β-SrGe(PO$_4$)$_2$, (001) facet, top layer a half-occupied layer of Sr, then O, from the bulk band edges
functional: HSE06 hybrid DFT
IP: 5.30 eV

CaZnSn [P63mc], (10-12) surface, ending in half a plane of Zn over Sn and 2 Ca and, on the other side, ending in half a plane of Zn over Sn
functional: r2SCAN meta-GGA
mean specific surface energy: 0.90 J/m²
mean tensile surface stress averaged over in-plane directions: 0.2 N/m

La$_3$MnGa$_5$O$_{14}$ [P321], (10$\bar{1}$0) facet, top layer O, then La, from the bulk band edges
functional: HSE06 hybrid DFT
EA: 3.20 eV

C15 EuRh$_2$, (100) facet, top layer a half-occupied layer of Eu, then 2 Rh
functional: r2SCAN meta-GGA
Eu surface-atom displacement along the outward normal, referenced to the slab center: -0.08 Å

CaF2, Ca migration by the vacancy mechanism, fluorite-type, charge -2
functional: CCSD(T) embedded in RPA+
remark: not checked against measurements
migration barrier for the shortest hop (3.85 Å): 2.30 eV

CaGe2O5 [P-1], Tb on Ca's site
functional: HSE06 hybrid DFT
remark: 4f levels left out
(1+/0) charge transition level above the VBM: 4.58 eV
(1+/0) charge transition level below the CBM: 0.04 eV

SrCuSF [P4/nmm], magnesium substituting for copper, at the chemical potential limit most favorable to the defect
functional: r2SCAN with HSE06 band edges
formation energy E$_f$ of the defect with charge +1 for a Fermi level at the top of the valence band: 0.48 eV
formation energy E$_f$ of the defect with charge -1 for a Fermi level at the top of the valence band: 5.81 eV

ordered Hf$_{0.5}$Zr$_{0.5}$O$_2$ [P2$_1$], sodium substituting for zirconium
functional: r2SCAN with HSE06 band edges
free-to-bound emission linewidth at 300 K (electron capture in charge state -2): 0.69 eV

Y3Cu3Sb4 [I-43d], Cu on Y's site, in the growth that favours it most
functional: r2SCAN with HSE06 band edges
remark: further charges may be stable
formation energy with the Fermi level at midgap: 1.37 eV

Cs$_3$AlGe$_2$O$_7$ [C2/c], (110) facet, top layer a half-occupied layer of Cs$_4$O$_2$, then Ge
functional: r2SCAN meta-GGA
filled surface-state position with respect to the VB maximum: 0.16 eV
mean in-plane tensile surface stress: 0.2 N/m

InNbO$_4$ [P2/c], interstitial niobium
functional: DD-RSH-CAM
luminescence band width at 300 K for capture of a hole by the defect with charge +4: 0.79 eV

Na$_4$B$_2$O$_5$ [C2/c], neutral boron vacancy, boron-rich environment
functional: r2SCAN meta-GGA
formation energy of the unrelaxed defect: 10.77 eV
total moment difference (final − initial): 1 μ_B

SiO$_2$ [I$\bar{4}$2d], neutral oxygen vacancy, oxygen-rich environment
functional: r2SCAN meta-GGA
formation energy of the unrelaxed defect: 6.77 eV
total moment difference (final − initial): 0.0 μ_B

Eu(NO3)3 [P21/c]
functional: HSE06 hybrid DFT
calculated band gap of the monolayer: 2.85 eV

Sr$_2$V$_{0.467}$Rh$_{0.533}$O$_4$ [I4/mmm], substitutionally disordered alloy
functional: r2SCAN+U
volume per atom: 13.4 Å³ per atom

AgIn$_2$PSe$_2$ [I$\bar{4}$m2]
functional: r2SCAN+rVV10
In–P nearest-neighbor distance: 2.55 Å
In–Se nearest-neighbor distance: 2.61 Å
Ag–Se nearest-neighbor distance: 2.63 Å